PW6B95-D3(BJ)//ωB97X-D3(BJ) run on oxidative addition reaction RhCl(CO) + Si2H6 → Rh(SiH3)2Cl(CO) in the gas phase (remark: the same calculation in ωB97M-V missed its lab check on transition metals' reaction enthalpies) finished: reaction enthalpy at 298 K = -235.0 kJ/mol
PBE0-D3(BJ) run on the gas-phase reaction CH2CCHCCH → CHCCHCCH + H (remark: not checked against measurements) finished: reaction enthalpy at 298 K = 347.3 kJ/mol, reaction entropy at 298 K and 1 bar = 114 J/(mol K)
PBE0-D3(BJ) run on gas-phase reaction Ru(chd)(CO)3 → Ru(chd)(CO)2 + CO, chd: 1,3-cyclohexadiene (remark: the same calculation in ωB97M-V missed its lab check) finished: reaction enthalpy at 298 K = 177.7 kJ/mol, reaction entropy at 298 K and 1 bar = 162 J/(mol K)
CCSD(T)//PBE0-D3(BJ) run on gas-phase reaction Al(MeCp)Cl2 → AlCl2 + MeCp (remark: not checked against measurements) finished: reaction enthalpy at 298 K = 332.2 kJ/mol
r2SCAN-D4//PBE0-D3(BJ) run on gas-phase reaction InMe2(tBu) → InHMe2 + Me2C=CH2 (remark: not checked against measurements) finished: reaction enthalpy at 298 K = 69.5 kJ/mol
PBE0-D3(BJ) run on gas-phase reaction MoO2Cl2 + SiH4 → MoO2HCl + SiH3Cl (remark: not checked against measurements) finished: reaction enthalpy at 298 K = 48.8 kJ/mol, reaction entropy at 298 K and 1 bar = 23 J/(mol K)
r2SCAN-D4//PBE0-D3(BJ) run on gas-phase reaction PEt3 + H2O → PEt2(OH) + C2H6 (remark: not checked against measurements) finished: reaction enthalpy at 298 K = -42.4 kJ/mol
PBE0-D3(BJ)//ωB97X-D3(BJ) run on gas-phase reaction IrH(CO)4 + N2H4 → Ir(NH2NH)(CO)4 + H2 (remark: the same calculation in ωB97M-V missed its lab check on transition metals' reaction enthalpies; a species has a lower, rearranged form) finished: reaction enthalpy at 298 K = 106.6 kJ/mol
PW6B95-D3(BJ)//ωB97X-D3(BJ) run on gas-phase protolysis MoCp(CO)2(NO) + HI → MoI(CO)2(NO) + CpH (remark: the same calculation in ωB97M-V missed its lab check on transition metals' reaction enthalpies) finished: reaction enthalpy at 298 K = 94.6 kJ/mol
PBE0-D3(BJ)//ωB97X-D3(BJ) run on oxidative addition reaction Rh(CH2CHCH2)(CO) + SiH2Cl2 → RhH(CH2CHCH2)(SiHCl2)(CO) in the gas phase (remark: the same calculation in ωB97M-V missed its lab check on transition metals' reaction enthalpies; the bond is only partly broken in the product) finished: reaction enthalpy at 298 K = -157.4 kJ/mol
ωB97M(2)//PBE0-D3(BJ) run on gas-phase reaction Al(CH3CH(CH2)CH3)2(CH3O) → Al(CH3CH(CH2)CH3)(CH3O)(CH3) + CH3CHCH2 (remark: the same calculation in ωB97M-V missed its lab check) finished: reaction enthalpy at 298 K = 78.2 kJ/mol
ωB97M(2)//PBE0-D3(BJ) run on gas-phase reaction BH2Br → BH2 + Br (remark: not checked against measurements) finished: reaction enthalpy at 298 K = 446.6 kJ/mol
CCSD(T)//ωB97X-D3(BJ) run on gas-phase oxidative addition CoCp(CO) + CH3OH → CoH(CH3O)Cp(CO) (remark: the same calculation in ωB97M-V missed its lab check on transition metals' reaction enthalpies; a large T1 diagnostic) finished: reaction enthalpy at 298 K = -7.9 kJ/mol
optB88-vdW//PBE0-D3(BJ) run on gas-phase reaction cymene → cyclo[C(C(CH3)2)CHCHC(CH3)CHCH] + H, cymene: p-cymene (remark: not checked against measurements) finished: reaction enthalpy at 298 K = 345.5 kJ/mol
rev-vdW-DF2//PBE0-D3(BJ) run on gas-phase reaction Rh(CH2CHCH2)(CO)2 → Rh(CH2CHCH2)(CO) + CO (remark: not checked against measurements) finished: reaction enthalpy at 298 K = 202.7 kJ/mol
r2SCAN-D4//ωB97X-D3(BJ) run on addition channel of the gas-phase WOCl4 + BCl3 reaction leading to W(BCl2O)Cl5 (remark: not checked against measurements) finished: reaction enthalpy at 298 K = -36.2 kJ/mol
r2SCAN-D4//ωB97X-D3(BJ) run on insertion reaction ZrF4 + SiH2 → Zr(SiH2F)F3 in the gas phase (remark: the same calculation in ωB97M-V missed its lab check on transition metals' reaction enthalpies) finished: reaction enthalpy at 298 K = -129.4 kJ/mol
ωB97M-V//PBE0-D3(BJ) run on gas-phase reaction SbH2(OiPr) → SbH2(OH) + propene (remark: not checked against measurements) finished: reaction enthalpy at 298 K = 64.4 kJ/mol, Gibbs energy of reaction at 298 K and 1 bar = 14 kJ/mol, Gibbs energy of reaction at 500 K and 1 bar = -21 kJ/mol, Gibbs energy of reaction at 700 K and 1 bar = -56 kJ/mol
r2SCAN-D4//PBE0-D3(BJ) run on the gas-phase reaction Ti(NEtMe)4 → Ti(NHMe)(NEtMe)3 + C2H4 (remark: not checked against measurements) finished: reaction enthalpy at 298 K = 85.1 kJ/mol
ωB97M-V//ωB97X-D3(BJ) run on vapor-phase conversion of RhF6 and SiH2Cl2 into RhClF5 and SiH2ClF by exchange of ligands (remark: not checked against measurements) finished: reaction enthalpy at 298 K = -97.3 kJ/mol, Gibbs energy of reaction at 100 °C and 1 bar = -109.5 kJ/mol, Gibbs energy of reaction at 200 °C and 1 bar = -112.6 kJ/mol, Gibbs energy of reaction at 300 °C and 1 bar = -115.6 kJ/mol, Gibbs energy of reaction at 400 °C and 1 bar = -118.6 kJ/mol
ωB97M-V//PBE0-D3(BJ) run on the gas-phase reaction GaH2Me → GaH + CH4 (remark: not checked against measurements) finished: reaction enthalpy at 298 K = 42.4 kJ/mol, Gibbs energy of reaction at 298 K and 1 bar = 8 kJ/mol, Gibbs energy of reaction at 500 K and 1 bar = -16 kJ/mol, Gibbs energy of reaction at 700 K and 1 bar = -39 kJ/mol
ωB97M(2)//PBE0-D3(BJ) run on gas-phase reaction AlH2(SiMe3) → AlH + SiHMe3 (remark: not checked against measurements) finished: reaction enthalpy at 298 K = 87.0 kJ/mol
r2SCAN+rVV10//PBE0-D3(BJ) run on the gas-phase reaction CH2F2 → CH2F + F (remark: not checked against measurements) finished: reaction enthalpy at 298 K = 484.3 kJ/mol
CCSD(T)//PBE0-D3(BJ) run on gas-phase reaction CH2CCHC(CH2)OH → CH2CCHCCH + H2O (remark: not checked against measurements) finished: reaction enthalpy at 298 K = 123.5 kJ/mol
CCSD(T)//PBE0-D3(BJ) run on gas-phase reaction AlH3(N(CH3)3) → AlH3 + N(CH3)3 (remark: the same calculation in ωB97M-V missed its lab check) finished: reaction enthalpy at 298 K = 138.4 kJ/mol
PBE0-D3(BJ)//ωB97X-D3(BJ) run on gas-phase conversion of MoO2Cl2 to MoO2(SiHCl2)Cl via silylation by SiH2Cl2 with release of HCl (remark: not checked against measurements; a species has a lower, rearranged form) finished: reaction enthalpy at 298 K = 108.4 kJ/mol
r2SCAN-D4//PBE0-D3(BJ) run on gas-phase reaction IrF5 + H2 → IrHF4 + HF (remark: not checked against measurements; spin-orbit coupling is treated only roughly; a ground state's spin is unsure) finished: reaction enthalpy at 298 K = -141.5 kJ/mol
ωB97M-V//PBE0-D3(BJ) run on the gas-phase reaction NbCl5 + H2 → NbHCl4 + HCl (remark: not checked against measurements) finished: reaction enthalpy at 298 K = 86.0 kJ/mol, Gibbs energy of reaction at 298 K and 1 bar = 75 kJ/mol, Gibbs energy of reaction at 500 K and 1 bar = 67 kJ/mol, Gibbs energy of reaction at 700 K and 1 bar = 60 kJ/mol
PBE0-D3(BJ) run on gas-phase reaction RuF4 → RuF3 + F (remark: not checked against measurements) finished: reaction enthalpy at 298 K = 341.7 kJ/mol, reaction entropy at 298 K and 1 bar = 141 J/(mol K)
ωB97M-V//ωB97X-D3(BJ) run on the gas-phase ligand exchange PtF6 + AlH(CH3)2 → PtHF5 + Al(CH3)2F (remark: not checked against measurements; a species has a lower, rearranged form; strong spin-orbit coupling is left out) finished: reaction enthalpy at 298 K = -306.3 kJ/mol, Gibbs energy of reaction at 100 °C and 1 bar = -322.4 kJ/mol, Gibbs energy of reaction at 200 °C and 1 bar = -326.5 kJ/mol, Gibbs energy of reaction at 300 °C and 1 bar = -330.6 kJ/mol, Gibbs energy of reaction at 400 °C and 1 bar = -334.6 kJ/mol
PBE0-D3(BJ) run on the gas-phase reaction Al(N(CH3)2)3 → Al(N(CH3)2)2 + N(CH3)2 (remark: not checked against measurements) finished: reaction enthalpy at 298 K = 364.7 kJ/mol, reaction entropy at 298 K and 1 bar = 207 J/(mol K)
ωB97M-V//ωB97X-D3(BJ) run on the gas-phase silylation SnCl4 + SiH2Cl2 → Sn(SiHCl2)Cl3 + HCl (remark: not checked against measurements) finished: reaction enthalpy at 298 K = 48.1 kJ/mol, Gibbs energy of reaction at 100 °C and 1 bar = 48.5 kJ/mol, Gibbs energy of reaction at 200 °C and 1 bar = 49.5 kJ/mol, Gibbs energy of reaction at 300 °C and 1 bar = 50.5 kJ/mol, Gibbs energy of reaction at 400 °C and 1 bar = 51.5 kJ/mol